Simulation summary

With PBEsol, we obtain for a (11-20) film of CdZnS2 (about 8 Å thick (on the ordered crystal's own axes)) an electron affinity (EA) of 3.98 eV.
Calculations on Cl-site Br (next to 2 Ti) in a sheet of ZnTiO2Cl2 (1 out of 8) with SCAN (remark: doubtful) yield an electron affinity (EA) of 5.24 eV.
With AM05, we obtain for a (010)-oriented slab of Y3Sc2InN6 (approximately 7 Å in thickness, {110}-oriented with respect to the parent tetragonal axes) an electron affinity (EA) of 2.33 eV.
Calculations on a two-dimensional structure of ordered WS1.5Se0.5 (space group #6) (N = 2 layers) with rev-vdW-DF2 (remark: doubtful) yield an electron affinity (EA) of 4.07 eV.
Calculations on a (11-20) film of ScAlN2 (about 8 Å thick ({110} on the underlying cubic axes), with Ga for the outermost Al) with PBE yield an electron affinity (EA) of 3.14 eV.
With PW91, we obtain for a sheet of HfSnS4 (space group C2/m) (1 layer) an electron affinity (EA) of 6.29 eV.
With PBE0@PBE, we obtain for the (100) surface of Ga3As2Sb (space group #44) (8.3 Å thick) an electron affinity (EA) of 3.35 eV.
With r2SCAN+D3(BJ), we obtain for the (001) surface of Ag2CO3 (disilver carbonate) (space group #11) (14.8 Å thick) an electron affinity (EA) of 5.37 eV.
With r2SCAN+rVV10, we obtain for a two-dimensional structure of Mo3Se2S4 an electron affinity (EA) of 4.23 eV.
Calculations on the (110) surface of zinc-blende GaN (space group F-43m) (8.0 Å film) with PBE yield an electron affinity (EA) of 4.30 eV. In experiments on GaN (P63mc), the electron affinity is 4.1 eV.
Calculations on a two-dimensional structure of SnGeS2Se2 (space group #6) (1-layer slab) with PBE+D3(BJ) (remark: doubtful) yield an electron affinity (EA) of 5.36 eV.
Calculations on the (010) surface of BaSe2 (barium diselenide) (space group #15) (4.8 Å thick) with LDA yield an electron affinity (EA) of 4.19 eV.
Calculations on the (11-20) surface of wurtzite cadmium(II) telluride (space group #186) (9.3 Å thick) with PBEsol+D3(BJ) yield an electron affinity (EA) of 3.57 eV. In the lab, CdTe (F-43m) shows an electron affinity of 4.28 eV (p-type).
Calculations on the (11-20) surface of ordered AlP0.75As0.25 (space group #160) (5.9 Å thick) with PBE yield an electron affinity (EA) of 5.11 eV.
Calculations on the (110) surface of ZrSiO4 (zirconium(IV) silicate) (space group #216) (8.8 Å thick) with r2SCAN yield an electron affinity (EA) of 4.59 eV.
Calculations on the (11-20) surface of CuPt-type In0.5Al0.5P (8.1 Å thick) with r2SCAN+SOC yield an electron affinity (EA) of 3.99 eV.
With PBEsol, we obtain for the (101) surface of rutile germanium(IV) oxide (4.8 Å thick) an electron affinity (EA) of 4.74 eV.
Calculations on the (010) surface of Al2Se3 (dialuminum triselenide) (space group #9) (6.7 Å thick) with PBE0@PBE yield an electron affinity (EA) of 3.11 eV.
Calculations on the (100) surface of FeAlF5 (space group Immm) (5.4 Å film) with RPBE yield an electron affinity (EA) of 3.80 eV.
With PBEsol, we obtain for the (010) surface of Li4AlTaO6 (space group #38) (15.5 Å thick) an electron affinity (EA) of 1.93 eV.
Calculations on the (110) surface of BN (boron nitride) (space group #216) (6.4 Å thick) with PBEsol yield an electron affinity (EA) of 4.43 eV. Experimentally, BN (cubic, F-43m) has an electron affinity of -0.3 eV.
With rev-vdW-DF2, we obtain for a sheet of SnPtSSe3 (space group Pm) (2 layers) (remark: doubtful) an electron affinity (EA) of 4.81 eV.
Calculations on the (11-20) surface of B2NP (space group #160) (7.3 Å thick) with PBEsol yield an electron affinity (EA) of 4.92 eV.
With PBEsol, we obtain for the (100) surface of CsPbBr3 (caesium lead bromide) (space group #140) (4.1 Å thick) an electron affinity (EA) of 3.96 eV.
Calculations on a two-dimensional structure of PbSnS2 (space group #38) (N = 3 layers) with LDA (remark: doubtful) yield an electron affinity (EA) of 3.03 eV.
Calculations on the (11-20) surface of InGaN2 (space group P3m1) (6.6 Å film) with LDA yield an electron affinity (EA) of 4.84 eV.
With PBE+D3(BJ), we obtain for a two-dimensional structure of BiSbTe3 (space group #160) (N = 3 layers) (remark: doubtful) an electron affinity (EA) of 4.44 eV.
With SCAN, we obtain for a sheet of 3R-MoS2 (space group R3m) (1 layer) an electron affinity (EA) of 4.31 eV. Experiment gives MoS2 (P63/mmc) an electron affinity of 4 eV.
With LDA, we obtain for the (11-20) surface of Si3GeSn2 (space group #156) (film thickness: 8.4 Å, termination: H) an electron affinity (EA) of 3.45 eV.
With r2SCAN+rVV10, we obtain for a two-dimensional structure of GeSb2Te4 (GST-124) (space group #160) (N = 2 layers) (remark: doubtful) an electron affinity (EA) of 5.11 eV.
With LDA+U, we obtain for the (110) surface of cubic zinc telluride (4.3 Å thick) an electron affinity (EA) of 3.27 eV. When ZnTe (cubic, F-43m) is measured, the electron affinity is 3.5 eV.
With PBE, we obtain for the (11-20) surface of w-indium mononitride (7.1 Å thick) an electron affinity (EA) of 4.81 eV. In the lab, InN (P63mc) shows an electron affinity of 5.7 eV.